{"formula": "cubic Y2O3", "case": "Hf_Y–H_i, net charge +1, electron spin 1/2, host Y site with 6 bonds to O averaging 2.28 Å, symmetry close to C1", "xc": "PBEsol on HSE06 geometries", "remark": "this charge is never the stable one", "total hydrogen spin population [electrons]": 0.52, "total hafnium spin population [electrons]": 0.00, "total oxygen spin population [electrons]": 0.46, "total yttrium spin population [electrons]": 0.02}
{"formula": "zircon-type HfSiO4", "case": "La_Hf–H_i, +2 charge state, S = 1, near-C1 symmetry", "xc": "PBEsol on HSE06 geometries", "remark": "the defect's images may have set the spin's place", "total hydrogen spin population [electrons]": 0.00, "total hafnium spin population [electrons]": -0.03, "total lanthanum spin population [electrons]": 0.01, "total oxygen spin population [electrons]": 2.03, "total silicon spin population [electrons]": -0.01}
{"formula": "baddeleyite (ZrO2)", "case": "Mg_Zr–H_i, defect charge 0, electron spin 1/2, point symmetry ~C1", "xc": "PBEsol on HSE06 geometries", "remark": "this charge is never the stable one", "total hydrogen spin population [electrons]": 0.00, "total magnesium spin population [electrons]": 0.00, "total oxygen spin population [electrons]": 1.02, "total zirconium spin population [electrons]": -0.03}
{"formula": "HfZrO4", "sg": "Pc", "case": "Ti_Hf–H_i, spin-1/2 center of approximate C1 symmetry in the 0 charge state, polar o-phase, Hf and Zr ordered on alternate (001) planes", "xc": "HSE06", "total hydrogen spin population [electrons]": 0.01, "total hafnium spin population [electrons]": 0.00, "total oxygen spin population [electrons]": 0.07, "total titanium spin population [electrons]": 0.90, "total zirconium spin population [electrons]": 0.01}
{"formula": "orthorhombic HfO2", "sg": "Pca2_1", "case": "La_Hf–H_i, defect charge -1, electron spin 1/2, point symmetry ~C1", "xc": "HSE06", "remark": "this charge is never the stable one; the electron may be partly the host's own", "total hydrogen spin population [electrons]": 0.50, "total hafnium spin population [electrons]": 0.06, "total lanthanum spin population [electrons]": 0.01, "total oxygen spin population [electrons]": 0.43}
{"formula": "zinc-blende InP", "sg": "F-43m", "case": "V_P–H_i, Q = +1, S = 1/2, point group ~Cs", "xc": "r2SCAN on HSE06 geometries", "remark": "this charge is never the stable one", "total hydrogen spin population [electrons]": 0.09, "total indium spin population [electrons]": 0.56, "total phosphorus spin population [electrons]": 0.35}